DFT results

- K3RuCl6 in P2_1/c, no. 14: r²SCAN+rVV10 enthalpy of formation -1.71 eV atom⁻¹
- Sr2Pd4ZnSb3 in P-4m2, no. 115: r²SCAN enthalpy of formation -0.82 eV atom⁻¹
- PbThF6 in P2/c: r²SCAN+rVV10 enthalpy of formation -3.76 eV atom⁻¹
- NaBiIn2Cl6 in P2_1/c, no. 14: r²SCAN+rVV10 enthalpy of formation -1.32 eV atom⁻¹
- FePd4Au5 in C2/m: r²SCAN enthalpy of formation -0.07 eV atom⁻¹
- Na2TlIn6 in R-3m, no. 166: r²SCAN enthalpy of formation -0.14 eV atom⁻¹
- Fr2TiF5 in Pmmm: r²SCAN+U enthalpy of formation -3.38 eV atom⁻¹
- LiCeZnAs2 in P3m1, no. 156: r²SCAN enthalpy of formation -1.06 eV atom⁻¹
- Ba2YbUO6 in P-1, no. 2: r²SCAN+U enthalpy of formation -3.51 eV atom⁻¹
- CsUVBr6 in P312, no. 149: r²SCAN+U+rVV10 enthalpy of formation -1.60 eV atom⁻¹
- C11H7ClFN3O in Cc, no. 9: r²SCAN+rVV10 enthalpy of formation -0.16 eV atom⁻¹
- Zn3MnS4 in Pmn2_1, no. 31: r²SCAN enthalpy of formation -0.94 eV atom⁻¹
- Ba2Sr3As4 in P2_1/c, no. 14: r²SCAN+rVV10 enthalpy of formation -1.38 eV atom⁻¹
- Ba2LaBiO6 in R-3, no. 148: r²SCAN enthalpy of formation -2.60 eV atom⁻¹
- RbAgHgCl4 in P2_1/m, no. 11: r²SCAN+rVV10 enthalpy of formation -1.19 eV atom⁻¹
- Rb2HfI5Br in I4mm: r²SCAN+rVV10 enthalpy of formation -1.46 eV atom⁻¹
- CaAmV2O8 in I-4m2: r²SCAN enthalpy of formation -2.89 eV atom⁻¹
- CaMg8Rh4 in I4/mmm, no. 139: r²SCAN enthalpy of formation -0.36 eV atom⁻¹
- Mg2Pd3Al5 in Cmc2_1, no. 36: r²SCAN enthalpy of formation -0.56 eV atom⁻¹
- K3BiSc2Se6 in C2/m, no. 12: r²SCAN+rVV10 enthalpy of formation -1.56 eV atom⁻¹
- Lu3Pd2Ga9 in Immm, no. 71: r²SCAN enthalpy of formation -0.64 eV atom⁻¹
- C10H2F4O2S in P-1, no. 2: r²SCAN+rVV10 enthalpy of formation -0.45 eV atom⁻¹
- NbV2WMo5 in Cmc21: r²SCAN enthalpy of formation -0.08 eV atom⁻¹
- MnSc2TiO6 in R3, no. 146: r²SCAN+U enthalpy of formation -3.36 eV atom⁻¹